Crystal	Symmetry	Theory	Remark	Magnetic moment [μB/atom]
Ca4NiO5	Imm2	r2SCAN+U	-	0.00
Al2 Ni1 O4	I-42d	r2SCAN	-	0.00
Co1 Mo6 O24 Zn5	P-4m2	r2SCAN+U	the magnetic order is undecided	0.08
F6 N1 S2 Sb1	C2/m	r2SCAN+rVV10	-	0.00
Au1 O2 P1 Sr3	P6₃/mmc	r2SCAN	-	0.00
Mo1 O7 V2	P2₁/c	r2SCAN+U+rVV10	-	0.20
Pt1 Te1	P4₂/mmc	r2SCAN	-	0.00
Ag2 Ir1 O6 W1	P-1	r2SCAN	the magnetic order is undecided	0.02
Bi1 Nb1 O4	P3	r2SCAN	-	0.00
C3 S2	Cmce	r2SCAN+rVV10	-	0.00
B3 Y4	Pmmm	r2SCAN	the magnetic order is undecided	0.01
Mn2As	P4/nmm	r2SCAN	the magnetic order is undecided	0.00